First-principles data

* Cl atom transfer from adsorbed AlHCl₂ to the Al-terminated NiAl(100) surface, leaving AlHCl*: harmonic transition-state theory on RPBE//rev-vdW-DF2 log10 of the forward rate coefficient in s⁻¹ at 200 °C 11.3, log10 of the forward rate coefficient in s⁻¹ at 300 °C 11.6, log10 of the forward rate coefficient in s⁻¹ at 400 °C 11.8, log10 of the reverse rate coefficient in s⁻¹ per surface site at 300 °C, for unit coverages of the reacting species 7.0, log10 γ at 300 °C, γ = reaction probability per gas-surface collision 0.0
* CH₂CHCH + O → CHCHCH + OH reaction with all species adsorbed on Ir(100): harmonic transition-state theory on r²SCAN+rVV10//rev-vdW-DF2 (remark: the same calculation in rev-vdW-DF2 missed its lab check on barriers) log10 of the forward rate coefficient in s⁻¹ per surface site at 200 °C, for unit coverages of the reactants 0.7, log10 of the forward rate coefficient in s⁻¹ per surface site at 300 °C, for unit coverages of the reactants 2.9, log10 of the forward rate coefficient in s⁻¹ per surface site at 400 °C, for unit coverages of the reactants 4.5, log10 of the reverse rate coefficient in s⁻¹ per surface site at 300 °C, for unit coverages of the reacting species -2.3
* reaction Ni(iPr-amd)* + H* → Ni* + HiPr-amd* on Al-terminated Ni2Al3(10-11), HiPr-amd: N,N'-diisopropylacetamidine, iPr-amd: N,N'-diisopropylacetamidinate: harmonic transition-state theory on optB88-vdW//rev-vdW-DF2 (remark: the same calculation in rev-vdW-DF2 missed its lab check on barriers) log10 of the forward rate coefficient in s⁻¹ per surface site at 200 °C, for unit coverages of the reactants -6.1, log10 of the forward rate coefficient in s⁻¹ per surface site at 300 °C, for unit coverages of the reactants -2.8, log10 of the forward rate coefficient in s⁻¹ per surface site at 400 °C, for unit coverages of the reactants -0.4, log10 of the reverse rate coefficient in s⁻¹ per surface site at 300 °C, for unit coverages of the reacting species 4.0
* the reaction Cu(hfac)(vtms)* → Cu(CF3C(O)CC(CF3)O)(vtms)* + H* on Al-terminated θ-CuAl2(001) precovered with 1.6 hfac per nm², 1.83 nm² cell, hfac: hexafluoroacetylacetonate, vtms: vinyltrimethylsilane, SiC5H12: harmonic transition-state theory on RPBE//rev-vdW-DF2 (remark: the surface itself rearranges; the layer rearranges into a higher form than its reference, and a lower one may exist; may be too fast, as any rise to the separated fragments isn't counted; the reactant is unbound in this method, so this means little) log10 of the forward rate coefficient in s⁻¹ at 200 °C -15.1, log10 of the forward rate coefficient in s⁻¹ at 300 °C -10.2, log10 of the forward rate coefficient in s⁻¹ at 400 °C -6.8
* elementary step Al(CH₃CH(CH₂)CH₃)3I(ads) → Al(CH₃CH(CH₂)CH₃)2I(ads) + CH₃CH(CH₂)CH₃(ads) on ZrAl₃(110) (D0₂₃ structure, Al termination): harmonic transition-state theory on r²SCAN+rVV10//rev-vdW-DF2 (remark: the same calculation in rev-vdW-DF2 missed its lab check on barriers; an adsorbate has partly split; an earlier saddle may be higher; the saddle is mainly another motion than the bond's breaking) log10 of the forward rate coefficient in s⁻¹ at 200 °C 2.4, log10 of the forward rate coefficient in s⁻¹ at 300 °C 4.1, log10 of the forward rate coefficient in s⁻¹ at 400 °C 5.3
* SiH₄* ⟶ SiH₃* + H* on a 6.3 nm⁻² Cl-precovered, Si-terminated PtSi(011) surface (b < a < c), 1.58 nm² cell: harmonic transition-state theory on optB88-vdW//rev-vdW-DF2 (remark: the same calculation in rev-vdW-DF2 missed its lab check on clean surfaces' barriers; the surface itself rearranges) log10 of the forward rate coefficient in s⁻¹ at 200 °C 5.2, log10 of the forward rate coefficient in s⁻¹ at 300 °C 6.1, log10 of the forward rate coefficient in s⁻¹ at 400 °C 6.8, log10 of the reverse rate coefficient in s⁻¹ per surface site at 300 °C, for unit coverages of the reacting species 7.7, log10 of the reactive uptake coefficient at 300 °C, excluding site blocking by the layer -5.9
* the reaction Mo(NH3)Br3* → Mo(HBr)(NH2)Br2* on Mo/N-terminated β-Mo2N(001): harmonic transition-state theory on optB88-vdW//rev-vdW-DF2 (remark: the same calculation in rev-vdW-DF2 missed its lab check on barriers; the barrier may be too low, as DFT didn't follow the whole path; the barrier may be far too high, as the path may not begin at the reactant's lowest pose) log10 of the forward rate coefficient in s⁻¹ at 200 °C -7.6, log10 of the forward rate coefficient in s⁻¹ at 300 °C -4.0, log10 of the forward rate coefficient in s⁻¹ at 400 °C -1.4, base-10 logarithm of the reverse reaction rate constant in s⁻¹ at 300 °C 6.3
* conversion of adsorbed NH₂ and adsorbed oxygen into adsorbed NH and adsorbed OH on Hf/N-terminated HfN(100): harmonic transition-state theory on RPBE//rev-vdW-DF2 log10 of the forward rate coefficient in s⁻¹ per surface site at 200 °C, for unit coverages of the reactants 9.0, log10 of the forward rate coefficient in s⁻¹ per surface site at 300 °C, for unit coverages of the reactants 9.7, log10 of the forward rate coefficient in s⁻¹ per surface site at 400 °C, for unit coverages of the reactants 10.2, log10 of the reverse rate coefficient in s⁻¹ per surface site at 300 °C, for unit coverages of the reacting species 10.8
* dissociation of adsorbed Mo((CH₃)₃CN)2(N(CH₃)₂)2 into Mo((CH₃)₃CN)(N(CH₃)₂)2 and (CH₃)₃CN, both adsorbed, on molybdenum (110) precovered by 24.0 B atoms per square nanometre, 1.75 nm² cell: harmonic transition-state theory on optB88-vdW//rev-vdW-DF2 (remark: the same calculation in rev-vdW-DF2 missed its lab check on clean surfaces' barriers; the saddle has no imaginary mode on a rigid slab; the surface itself rearranges; the search may have missed a lower arrangement of the layer; DFT didn't follow the whole path; may be too fast, as any rise to the separated fragments isn't counted) log10 of the forward rate coefficient in s⁻¹ at 200 °C 0.6, log10 of the forward rate coefficient in s⁻¹ at 300 °C 2.9, log10 of the forward rate coefficient in s⁻¹ at 400 °C 4.5, log10 γ at 300 °C, γ = reaction probability per gas-surface collision 0.0
* transfer of one H atom from SiH₃N(C(CH₃)(NCH(CH₃)₂))(CH(CH₃)₂)* to the Si-terminated NiSi₂(111) surface, leaving SiH₂N(C(CH₃)(NCH(CH₃)₂))(CH(CH₃)₂)*: harmonic transition-state theory on optB88-vdW//rev-vdW-DF2 (remark: the same calculation in rev-vdW-DF2 missed its lab check on barriers; a lower, chelated state may have been missed) log10 of the forward rate coefficient in s⁻¹ at 200 °C 2.2, log10 of the forward rate coefficient in s⁻¹ at 300 °C 3.6, log10 of the forward rate coefficient in s⁻¹ at 400 °C 4.6
* SiH₃CH₃(a) → SiH₂CH₃(a) + H(a) on Si-terminated t-MoSi₂(112) predosed to a coverage of 16.9 F atoms/nm², 1.24 nm² cell: harmonic transition-state theory on RPBE//rev-vdW-DF2 (remark: the surface itself rearranges; the layer has a lower arrangement that the search missed; the layer rearranges into a higher form than its reference, and a lower one may exist; may include a further rebuilding of the surface; only an estimate, as no saddle converged; the reactant is unbound in this method, so this means little) log10 of the forward rate coefficient in s⁻¹ at 200 °C -10.6, log10 of the forward rate coefficient in s⁻¹ at 300 °C -6.9, log10 of the forward rate coefficient in s⁻¹ at 400 °C -4.2
* the reaction Ru(Me-amd)2(CO)2* → Ru(Me-amd)2(CO)* + CO* on Al/Ru-terminated RuAl(110), Me-amd: N,N'-dimethylacetamidinate: harmonic transition-state theory on rev-vdW-DF2 (remark: this method missed its lab check on barriers; the barrier may be too low, as DFT didn't follow the whole path) log10 of the forward rate coefficient in s⁻¹ at 200 °C 11.6, log10 of the forward rate coefficient in s⁻¹ at 300 °C 11.9, log10 of the forward rate coefficient in s⁻¹ at 400 °C 12.1, log10 of the reverse rate coefficient in s⁻¹ per surface site at 300 °C, for unit coverages of the reacting species 5.5, log10 γ at 300 °C, γ = reaction probability per gas-surface collision 0.0
* the reaction SiH2Cl2* → SiH2Cl* + Cl* on Co/Si-terminated CoSi(100) precovered with 2.6 acac per nm², 1.56 nm² cell, acac: acetylacetonate: harmonic transition-state theory on r²SCAN+rVV10//rev-vdW-DF2 (remark: the same calculation in rev-vdW-DF2 missed its lab check on clean surfaces' barriers; it may split as it lands; the barrier may be too low, as DFT didn't follow the whole path; the slab's lower magnetic state isn't used) log10 of the forward rate coefficient in s⁻¹ at 200 °C 3.6, log10 of the forward rate coefficient in s⁻¹ at 300 °C 5.0, log10 of the forward rate coefficient in s⁻¹ at 400 °C 6.0
* decomposition step of surface-bound cyclic CCH(O)CH₂CH₂CCHCH₂CH₂ to cyclic CCH(O)CH₂CH₂CCHCHCH₂ plus adsorbed H on Rh(100): harmonic transition-state theory on optB88-vdW//rev-vdW-DF2 (remark: the same calculation in rev-vdW-DF2 missed its lab check on barriers; the path may rise further; only an estimate, as no saddle converged) log10 of the forward rate coefficient in s⁻¹ at 200 °C 9.7, log10 of the forward rate coefficient in s⁻¹ at 300 °C 10.3, log10 of the forward rate coefficient in s⁻¹ at 400 °C 10.6, log10 of the reverse rate coefficient in s⁻¹ per surface site at 300 °C, for unit coverages of the reacting species 4.6
* the reaction SiH2I2* → SiHI2* + H* on Ru/Si-terminated CsCl-type RuSi(110) precovered with 6.2 CO per nm², 0.97 nm² cell: harmonic transition-state theory on RPBE//rev-vdW-DF2 (remark: it may split as it lands; the reactant is unbound in this method, so this means little) log10 of the forward rate coefficient in s⁻¹ at 200 °C 7.0, log10 of the forward rate coefficient in s⁻¹ at 300 °C 8.1, log10 of the forward rate coefficient in s⁻¹ at 400 °C 8.8
* reaction CH* → C* + H* on Sc/Si-terminated ScSi(010) (axes c < a < b): harmonic transition-state theory on rev-vdW-DF2 (remark: this method missed its lab check on barriers) log10 of the forward rate coefficient in s⁻¹ at 200 °C 0.9, log10 of the forward rate coefficient in s⁻¹ at 300 °C 3.0, log10 of the forward rate coefficient in s⁻¹ at 400 °C 4.5, log10 of the reverse rate coefficient in s⁻¹ per surface site at 300 °C, for unit coverages of the reacting species 7.1
* CH₂CH(ads) → C₂H₂(ads) + H(ads) on HfSi(210) (Si termination, b < c < a setting): harmonic transition-state theory on rev-vdW-DF2 (remark: this method missed its lab check on barriers) log10 of the forward rate coefficient in s⁻¹ at 200 °C 3.6, log10 of the forward rate coefficient in s⁻¹ at 300 °C 5.3, log10 of the forward rate coefficient in s⁻¹ at 400 °C 6.4, log10 of the reverse rate coefficient in s⁻¹ per surface site at 300 °C, for unit coverages of the reacting species 6.8
* the reaction HCOOH* → HCO* + OH* on Ru(0001) precovered with 9.8 O per nm², 1.02 nm² cell: harmonic transition-state theory on RPBE//rev-vdW-DF2 (remark: the barrier may be too high, as the path starts above the reactants' lowest state; the layer rearranges into a higher form than its reference, and a lower one may exist) log10 of the forward rate coefficient in s⁻¹ at 200 °C -0.3, log10 of the forward rate coefficient in s⁻¹ at 300 °C 1.9, log10 of the forward rate coefficient in s⁻¹ at 400 °C 3.4, log10 of the reverse rate coefficient in s⁻¹ per surface site at 300 °C, for unit coverages of the reacting species 11.2
* H atom transfer from adsorbed CHCHCHCHCH to the Si-terminated Mo₅Si₃(110) surface, leaving CHCHCHCHC*: harmonic transition-state theory on optB88-vdW//rev-vdW-DF2 (remark: the same calculation in rev-vdW-DF2 missed its lab check on barriers) log10 of the forward rate coefficient in s⁻¹ at 200 °C 3.8, log10 of the forward rate coefficient in s⁻¹ at 300 °C 5.4, log10 of the forward rate coefficient in s⁻¹ at 400 °C 6.6, log10 of the reverse rate coefficient in s⁻¹ per surface site at 300 °C, for unit coverages of the reacting species 4.9
* the reaction CH3C(O)CHC(CH2)O* → CH3CCHC(CH2)O* + O* on Ni/Si-terminated NiSi(010) (axes b < a < c): harmonic transition-state theory on rev-vdW-DF2 (remark: this method missed its lab check on barriers) log10 of the forward rate coefficient in s⁻¹ at 200 °C -0.4, log10 of the forward rate coefficient in s⁻¹ at 300 °C 1.9, log10 of the forward rate coefficient in s⁻¹ at 400 °C 3.6, log10 of the reverse rate coefficient in s⁻¹ per surface site at 300 °C, for unit coverages of the reacting species -4.9
* the reaction Cu(acac)2* + H* → Cu(acac)* + Hacac* on Al/Cu-terminated η2-CuAl(001) (axes b < c < a), Hacac: acetylacetone (enol), acac: acetylacetonate: harmonic transition-state theory on optB88-vdW//rev-vdW-DF2 (remark: the same calculation in rev-vdW-DF2 missed its lab check on barriers; the path's real top is probably higher; only an estimate, as no saddle converged) log10 of the forward rate coefficient in s⁻¹ per surface site at 200 °C, for unit coverages of the reactants -4.7, log10 of the forward rate coefficient in s⁻¹ per surface site at 300 °C, for unit coverages of the reactants -1.8, log10 of the forward rate coefficient in s⁻¹ per surface site at 400 °C, for unit coverages of the reactants 0.3, log10 of the reverse rate coefficient in s⁻¹ per surface site at 300 °C, for unit coverages of the reacting species -4.9
* SiH₄* dissociation into SiH₃* and H* on Si-terminated Mo₃Si(110) with 17.7 preadsorbed F atoms per nm², 1.35 nm² cell: harmonic transition-state theory on RPBE//rev-vdW-DF2 (remark: the surface itself rearranges; it may split as it lands; the barrier may be too high, as the path starts above the reactants' lowest state; the layer rearranges into a higher form than its reference, and a lower one may exist) log10 of the forward rate coefficient in s⁻¹ at 200 °C -22.0, log10 of the forward rate coefficient in s⁻¹ at 300 °C -16.5, log10 of the forward rate coefficient in s⁻¹ at 400 °C -12.6
* the reaction SiF2N(CH3)2* → N(CH3)2* + SiF2* on Si-terminated ZrSi2(021) (axes c < a < b): harmonic transition-state theory on RPBE//rev-vdW-DF2 log10 of the forward rate coefficient in s⁻¹ at 200 °C 3.7, log10 of the forward rate coefficient in s⁻¹ at 300 °C 5.2, log10 of the forward rate coefficient in s⁻¹ at 400 °C 6.3, log10 of the reverse rate coefficient in s⁻¹ per surface site at 300 °C, for unit coverages of the reacting species 3.8